Calculated properties

compound, symmetry, system, theory, defect formation energy [eV]
Ra2LuMoO6, Fm-3m, "neutral Lu vacancy, 40-atom cell, from the pure elements", PET-MAD-S 1.6 (machine-learned potential), 4.45